Computed values

amorphous indium gallium zinc oxide with an atomic ratio of In:Ga:Zn = 1:3:2, Ga atom (bonded to 4 O; 3.35 Å from the defect) (the lower in coupling of 2 such) at interstitial H (charge -1; as H on metal; nearest metals Ga at 1.8 Å, In at 1.9 Å, Ga at 3.1 Å, Ga at 3.3 Å and Ga at 3.3 Å) / DFT (r2SCAN) (remark: such values missed their lab check; a learned potential made the glass; usually not the lowest form at this charge; includes a lasting rearrangement of the glass) / C_Q (e²qQ/h) of ⁷¹Ga -15.8 MHz / electric field gradient asymmetry parameter 0.47
amorphous Ga2O3, Ga atom (bonded to 4 O; 3.94 Å from the defect) at an O vacancy (charge +2; the missing O was bonded to 3 Ga; nearest metals Ga at 1.6 Å, Ga at 2.0 Å, Ga at 2.1 Å, Ga at 3.6 Å and Ga at 3.6 Å) / LAK on r²SCAN geometries (remark: such values missed their lab check; a learned potential made the glass; includes a lasting rearrangement of the glass; the sign means little, as η is near 1) / C_Q (e²qQ/h) of ⁷¹Ga 14.4 MHz
amorphous indium gallium zinc oxide with an atomic ratio of In:Ga:Zn = 2:3:1, Ga atom (bonded to 5 O; 3.94 Å from the defect) at an O vacancy (charge +2; the missing O was bonded to 2 In, 1 Ga and 1 Zn; nearest metals In at 2.0 Å, Zn at 2.0 Å, In at 2.4 Å, Ga at 2.6 Å and Ga at 3.6 Å) / HSE06 on r²SCAN geometries (remark: such values missed their lab check; a learned potential made the glass) / C_Q (e²qQ/h) of ⁷¹Ga -21.0 MHz
amorphous In-Ga-Zn oxide (In:Ga:Zn = 3:2:1), Ga atom (bonded to 4 O at 1.79 to 1.93 Å), defect-free, quenched sample 4 / DFT (r2SCAN) (remark: such values missed their lab check; a learned potential made the glass) / C_Q (e²qQ/h) of ⁷¹Ga 22.4 MHz / electric field gradient asymmetry parameter 0.78
amorphous gallium zinc oxide with an atomic Ga:Zn ratio of 5:1, Ga atom (bonded to 5 O at 1.87 to 2.01 Å), quenched sample no. 6, free of defects / HSE06 on r²SCAN geometries (remark: such values missed their lab check; a learned potential made the glass; the sign means little, as η is near 1) / C_Q (e²qQ/h) of ⁷¹Ga -8.3 MHz
amorphous In-Ga oxide (In:Ga = 2:1), Ga atom (bonded to 6 O; 3.55 Å from the defect) at an O vacancy (charge +2; the missing O was bonded to 2 In and 1 Ga; nearest metals In at 2.2 Å, In at 2.2 Å, Ga at 2.9 Å, In at 3.1 Å and Ga at 3.2 Å) / LAK on r²SCAN geometries (remark: such values missed their lab check; a learned potential made the glass) / C_Q (e²qQ/h) of ⁷¹Ga 18.7 MHz
amorphous In-Ga-Zn oxide (In:Ga:Zn = 2:1:3), Ga atom (with a share of the trapped electrons; neighbours O at 1.85, 1.95 and 1.98 Å; nearest metal In at 2.66 Å; 2.41 Å from the defect) at interstitial H (charge -1; as a hydroxyl; nearest metals Zn at 2.4 Å, Ga at 2.4 Å, In at 2.6 Å, In at 2.8 Å and Zn at 3.0 Å) / HSE06 on r²SCAN geometries (remark: such values missed their lab check; a learned potential made the glass; metals trap two of the electrons, and in HSE06 such forms are almost never as stable as charge +1) / C_Q (e²qQ/h) of ⁷¹Ga 26.3 MHz / electric field gradient asymmetry parameter 0.79
amorphous indium gallium oxide with an atomic In:Ga ratio of 1:2, Ga atom (bonded to 5 O; 2.59 Å from the defect) at an O vacancy holding one H (charge -1; as H on metal; the missing O was bonded to 2 Ga; nearest metals Ga at 1.4 Å, Ga at 1.7 Å, Ga at 2.6 Å, In at 2.9 Å and In at 3.5 Å) / DFT (r2SCAN) (remark: such values missed their lab check; a learned potential made the glass; metals trap two of the electrons, and in HSE06 such forms are almost never as stable as charge +1) / C_Q (e²qQ/h) of ⁷¹Ga 18.9 MHz / electric field gradient asymmetry parameter 0.40